Simulation summary

With r2SCAN-D4//ωB97X-D3(BJ), we obtain for the gas-phase dissociation SiH2(iPr) → SiH(iPr) + H (remark: not checked against measurements) a BDE at 0 K of 3.06 eV.
With LAK on r2SCAN geometries, we obtain for an O atom (bonded to 4 Zn; 2.71 Å from the defect) at interstitial H (charge +1; as a hydroxyl; nearest metals Zn at 2.4 Å, Zn at 2.5 Å, Zn at 2.5 Å, Zn at 2.6 Å and Zn at 2.7 Å) in amorphous In-Zn-O with In:Zn = 1:5 (remark: such values missed their lab check; a learned potential made the glass; includes a lasting rearrangement of the glass) a ¹⁷O C_Q of 2.20 MHz.
With HSE06 ΔSCF on r2SCAN+rVV10 geometries, we obtain for a C atom (in CH3; bonded to 3 H, and to Si of the surface) of reacted InMe3 (split into C2H6In (on N) and CH3 (on Si)) on amorphous Si3N4 with 4.3 NH2 and 4.3 NH per nm² (coverage 0.86 per nm²) (remark: not checked against measurements; one small patch, and a learned potential made the glass; the surface is metastable, as it has a lower form; other products may be lower) a ΔBE(C 1s) vs. C bonded to 3 H and In in InMe3(g) of -1.07 eV.
With transition-state theory on RPBE//r2SCAN+rVV10, we obtain for the ligand transfer F* + SiCl2(CH3)2 → Cl* + SiFCl(CH3)2, which hands Cl to a top Hf atom (originally bonded to 5 F and 3 O) on surface-fluorinated monoclinic HfO2(-111) (F coverage: 18.3 atoms/nm²) (1.31 nm² surface cell) (remark: r2SCAN+rVV10 missed its lab check on barriers; a lower path may exist; the starting site has a lower form; the surface is metastable, as it has a lower form) a log10 of the rate in s⁻¹ at which a free site reacts over the barrier with the gas at 1 Torr, 150 °C of -27.9, a log10 of the rate in s⁻¹ at which a free site reacts over the barrier with the gas at 1 Torr, 250 °C of -22.5 and a log10 of the rate in s⁻¹ at which a free site reacts over the barrier with the gas at 1 Torr, 350 °C of -18.9.
With rev-vdW-DF2, we obtain for Ni(CH2CHCH) on Si-terminated NiSi2(111) a Bader charge on the adsorbate (net) of -1.52 e, an adsorption-induced work function change at a coverage of one adsorbate per 1.15 nm² of -0.34 eV and a highest unscaled harmonic adsorbate frequency ω_max of 3014 cm⁻¹.
Calculations on tetragonal Ag4Lu (I4/m) (DFT-r2SCAN optimised crystal structure) with r2SCAN with spin–orbit coupling + Boltzmann transport with a constant mean free path (remark: the same calculation in r2SCAN missed its lab check; a component's sign depends on the scattering that is assumed) yield an ordinary R_H at 295 K (H ∥ a, low-field limit, negative if electron-like) of 3.16 ×10⁻¹⁰ m³/C, an ordinary Hall coefficient R_0 in the low-field limit (T = 295 K, H ∥ c, negative for electrons) of 0.165 ×10⁻¹⁰ m³/C and a 295 K ordinary Hall coeff. (low field, avg. over directions, − for electrons, + for holes) of 2.16 ×10⁻¹⁰ m³/C.
With r2SCAN+rVV10 on r2SCAN geometries, we obtain for one impact of a neutral 25 eV He atom on clean W(100) (incident along the normal, on a line that passes 1.46 Å from W at the top and 1.59 Å from W at the top, slab at 0 K) (remark: not checked against measurements; one trajectory, not a mean; too near zero to tell its sign) a residual energy change ΔE (relaxed slab and departed species at rest minus unperturbed slab and free projectile) of 0.00 eV.
With optB88-vdW//rev-vdW-DF2, we obtain for CH3CH(CH3)NCCHN* → CH3C(CH3)NCCHN* + H* on Co/Si-terminated CoSi(100) (remark: not checked against measurements) a ΔE_r (each adsorbed species calculated separately) of 0.61 eV.
With DD-PBE0 on HSE06 geometries, we obtain for the F_O–F_O center in quartz (silica) (P3221) (charge -1, spin 1/2, about C1 symmetry, nucleus: Si with 1 F at 1.65 Å, 2 O at 1.70 Å and 1 Si at 2.35 Å, part of the defect and with the most spin) (remark: this charge is never the stable one; the isotropic part lacks core polarization) an A_iso(²⁹Si) of -602 MHz and an anisotropic ²⁹Si hyperfine constant b (A∥ = a + 2b) of -43.1 MHz.
With r²SCAN, we obtain for cubic GaAs (gallium arsenide) (F-43m) (under uniaxial tension along [100], all other stress components relaxed) a [010] lateral strain at a longitudinal tensile strain of 15% of -3.2 %, a [010] lateral strain at a longitudinal tensile strain of 17.5% of -3.5 %, a [010] lateral strain at a longitudinal tensile strain of 20% of -3.7 %, a [010] lateral strain at a longitudinal tensile strain of 22.5% of -4.0 %, a [010] lateral strain at a longitudinal tensile strain of 25% of -4.2 % and a [010] lateral strain at a longitudinal tensile strain of 27.5% of -4.6 %.
With CCSD(T)//ωB97X-D3(BJ), we obtain for the gas-phase dissociative ionization e⁻ + InMe3(PH3) → InMe3⁺ + PH3 + 2 e⁻ (remark: not checked against measurements) an E_th (thermochemical, 0 K) of 8.39 eV.
Calculations on randomly placed interstitial B atoms in Ir (Fm-3m) (12.0 per 100 lattice sites) with r2SCAN on PBEsol geometries yield a g(E_F), electronic density of states per atom at the Fermi level of 0.94 states/(eV atom).
Calculations on the reaction AlI2* + F* → Al vacancy + AlFI2(g) at a top Al atom (originally bonded to 3 F and 3 O) on fluorinated (0001)-oriented alpha-phase Al2O3, fluorine areal density 10.2×10¹⁴ cm⁻² (reconstructed surface, 1.37 nm² cell) with HSE06-D3(BJ)//r2SCAN+rVV10 (remark: not checked against measurements; a state may be metastable; the starting site has a lower form; the surface has many rebuilt forms, and lower ones may exist) yield a desorption energy of the etching product of 4.87 eV.
With ωB97M-V/SMD//B3LYP-D4 with 12 explicit outer waters and a learned potential's vibrations, we obtain for the aqueous conversion of [In(NH3)(H2O)5]³⁺ (octahedral, singlet) to [In(NH3)(H2O)6]³⁺ (pentagonal bipyramidal, singlet) (stoichiometry completed with H₂O(l)) (remark: not checked against measurements; unsure by about 10 kJ/mol) a standard Gibbs energy difference (products − reactants) at 25 °C of 20.0 kJ mol⁻¹.
Calculations on a Zn atom (neighbours O at 1.92, 1.93, 2.06 and 2.18 Å; nearest metal Zn at 2.86 Å; 2.28 Å from the defect) at an O vacancy (charge +2; the missing O was bonded to 1 In, 1 Ga and 2 Zn; nearest metals Zn at 2.1 Å, In at 2.2 Å, Zn at 2.3 Å, Ga at 2.6 Å and Ga at 3.6 Å) in InGaZnO4 quenched into the amorphous state at 3 K ps⁻¹ with r2SCAN ΔSCF (remark: not checked against measurements; a learned potential made the glass; includes a lasting rearrangement of the glass; without the cell's charged background, about 0.2 eV higher per unit of positive charge) yield a Zn 2p core-level shift (CLS) from the mean Zn binding energy in the pristine film of 0.59 eV.
With CCSD(T)//ωB97X-D3(BJ), we obtain for the gas-phase dissociation HfCl3(OMe) → HfCl2(OMe) + Cl (remark: not checked against measurements) a BDE at 0 K of 5.27 eV.
Calculations on Si substituting for Ti at the asymmetric 82° grain boundary (-1 3 -2)/(-1 0 1) in C54 TiSi2 (lowest arrangement found, 9.93 antisite atoms per nm², with a the shortest axis and c the longest) with LAK + Landauer transport (remark: the same calculation in r2SCAN missed its lab check on pure metals' clean boundaries; includes any change in the boundary's own structure; a lower structure may exist) yield an increase in resistance-area product over the clean boundary of 1.5 fΩ m².
With ωB97M-V/C-PCM//B3LYP-D4, we obtain for the aqueous cleavage of the Si-H bond of Si(BH3⁻)(SiH3)(OH)-H (a cluster model of silicon with boron) by OH⁻ (associative attack at 1 molar etchant, with 3 more water molecules included explicitly) (remark: this method missed its lab check; continuum solvation is poor at so high a charge) a free energy of the product complex with respect to the isolated reactants at 25 °C of -57.0 kJ mol⁻¹.
With optB88-vdW//rev-vdW-DF2, we obtain for IrI3 adsorbed on Si-terminated IrSi(011) (axes b < a < c) (remark: the same calculation in rev-vdW-DF2 missed its lab check on binding energies) a harmonic-oscillator adsorption free energy at 10 Pa, 200 °C of -3.64 eV, a harmonic-oscillator adsorption free energy at 10 Pa, 300 °C of -3.34 eV and a harmonic-oscillator adsorption free energy at 10 Pa, 400 °C of -3.04 eV.
With LDA on r2SCAN+rVV10 geometries, we obtain for an orthorhombic (Pca2_1) Hf0.5Zr0.5O2(001) ferroelectric capacitor with Ta(110) electrodes at zero bias (sharp-interface monodomain model, 8 cation planes, ordered alloy supercell, Ta (bcc, Im-3m) strained to the film's in-plane cell, cubic fluorite reference for P) (remark: the same calculation in HSE06 missed its lab check) an n-type Schottky barrier with polarisation pointing away from the interface of 0.97 eV, an electron injection barrier at the electrode to which the polarization points of 1.29 eV, a p-type Schottky barrier with polarisation pointing away from the interface of 3.03 eV and a Φ_p (P pointing toward the interface) of 2.71 eV.
Calculations on Ru at the Σ3 (112)[1-10] symmetric tilt grain boundary in fcc Cu (one solute atom per 0.63 nm²) with RPBE (remark: the same calculation in r2SCAN missed its lab check) yield a segregation energy at the most stable site, relative to a substitutional site in bulk Cu (negative = favorable segregation) of -0.03 eV.
With a collision-limit estimate on r2SCAN-D4//PBE0-D3(BJ), we obtain for the gas-phase reaction BMe2(SiH3) → BMe2 + SiH3 (remark: not checked against measurements) a log10 of an upper bound on the high-pressure rate constant in s⁻¹ at 200 °C of -17.6, a log10 of an upper bound on the high-pressure rate constant in s⁻¹ at 300 °C of -11.4 and a log10 of an upper bound on the high-pressure rate constant in s⁻¹ at 400 °C of -7.1.
With r²SCAN, we obtain for an O atom (bonded to 3 In and 1 Zn; 3.20 Å from the defect) at an O vacancy holding two H (charge +2; as one H on metal and a hydroxyl; the missing O was bonded to 2 In, 1 Ga and 1 Zn; nearest metals In at 2.1 Å, Zn at 2.2 Å, In at 2.2 Å, Ga at 2.4 Å and Ga at 3.7 Å) in amorphous In-Ga-Zn-O (In:Ga:Zn = 10:1:1) (remark: such values missed their lab check; a learned potential made the glass) a ¹⁷O C_Q of -1.66 MHz and an EFG asymmetry parameter η of 0.65.
In the lab, Si (Fd-3m) shows a defect level below the conduction band of 306.7 meV (for Se, double donor, 0/+, isolated, ground state 1s(A1)), a defect level below the conduction band of 593.3 meV (for Se, double donor, singly ionised centre (+/2+), isolated, ground state 1s(A1)), a defect level below the conduction band of 0.3 eV (for Se, donor, neutral substitutional Se (B-center), DLTS) and a defect level below the conduction band of 306.63 meV (for Se, neutral substitutional donor, ground state 1s(A1), photothermal ionisation spectroscopy). With r2SCAN with HSE06 band edges, we obtain for Se_Si in Si (silicon) a (2+/+) charge transition level above the VBM of 0.44 eV, a (2+/+) charge transition level below the CBM of 0.70 eV, a (+/0) charge transition level above the VBM of 0.84 eV and a (+/0) charge transition level below the CBM of 0.30 eV.
With r2SCAN with HSE06 band edges, we obtain for N_i in ZnSe (zinc selenide) (remark: a lower state may be missing) a highest stable charge state of 1 e and a q_min (lowest stable charge state) of -1 e.
Calculations on Pt in place of one Rh atom 0.7 Å below the stepped Rh(211) surface with r2SCAN+rVV10 on rescaled rev-vdW-DF2 geometries (remark: the same calculation in rev-vdW-DF2 missed its lab check on pure metals; the slab may have a lower magnetic state) yield a Pt_Rh defect formation energy with chemical potentials from solid Pt and solid Rh of -0.39 eV and a segregation energy ΔE_seg referenced to a like site 4.5 Å beneath the surface (negative values favour this site) of -0.32 eV.
With r²SCAN, we obtain for a Zn atom (bonded to 4 O; to 5 O without the defect; 3.02 Å from the defect) at an O vacancy holding one H (charge +1; as H on metal; the missing O was bonded to 4 Zn; nearest metals Zn at 2.0 Å, Zn at 2.0 Å, Zn at 2.0 Å, Zn at 3.0 Å and Zn at 3.4 Å) in amorphous In-Ga-Zn-O (In:Ga:Zn = 1:1:4) (remark: not checked against measurements; a learned potential made the glass; without the cell's charged background, about 0.2 eV higher per unit of positive charge; with the core hole its sign may differ) an initial-state ΔBE(Zn 1s) vs. the Zn mean in the defect-free film of -0.13 eV and an initial-state contribution to the Zn 1s binding energy shift, referenced to the same atom with no defect present of 0.33 eV.
Calculations on a surface O atom (bonded to 3 Mo, and to Hf of the adsorbate; 0.2 Å above the adsorbate-free surface's top heavy atom; one of 2 alike) beside intact adsorbed HfI4 on Mo(110) slab with a p(2×1) array of O adatoms in threefold-coordinated hollows (½ monolayer) (coverage 0.89 × 10¹⁴ cm⁻²) with RPBE ΔSCF on r2SCAN+rVV10 geometries (remark: its lab check passed, but had no case like this) yield an O 1s core-level binding energy relative to E_F (calibrated against one experimental peak) of 530.96 eV.
Calculations on the dipolar dissociation (DD) channel e + SnClI2 → Cl⁻ + [SnI2]⁺ + e (gas phase, rearranged cation) with ωB97M-V//ωB97X-D3(BJ) (remark: not checked against measurements) yield an E_th (thermochemical, 0 K) of 7.29 eV.
Calculations on the dissociation step *CCHCHCC(CHC)CHO → *CCHCCHO + *CCHCHC on the (10-15) facet of Ru with RPBE//rev-vdW-DF2 yield a reaction barrier measured from the adsorbed reactant of 0.53 eV.
With ωB97M-V/C-PCM//B3LYP-D4, we obtain for the aqueous cleavage of the Si-N bond of Si(OH)2-NH in the ring Si(OH)2NH(SiH2NH)2 (a cluster model of silicon nitride) by water (adduct-free direct route in pure H₂O, 3 explicit waters in addition to the reactants) (remark: this method missed its lab check; ωB97M-V's Si-N barriers are far below those from measured etch rates) a maximum Gibbs energy rise from the reactants or any minimum to a later transition state at 25 °C of 101.7 kJ mol⁻¹ and a common logarithm of the transition-state theory (TST) rate per bond per second in pure water at 25 °C of -5.0.
Calculations on oxygen interstitial defect in amorphous In-Ga-Zn oxide of metal composition In:Ga:Zn = 2:3:1 (at a site where it rests at charge 0 as a peroxide ion, with O bonded to Ga at 2.11 Å, In at 2.20 Å, In at 2.54 Å, and O bonded to Ga at 2.16 Å, In at 2.17 Å, In at 2.48 Å, Fermi level at the conduction band minimum, against ½O2) with HSE06 (relaxed in HSE06) (remark: a learned potential made the glass; not checked against measurements, and a related check on crystals missed; one site in one model; includes a lasting rearrangement of the glass) yield an energy of formation for charge state -2 of -1.60 eV.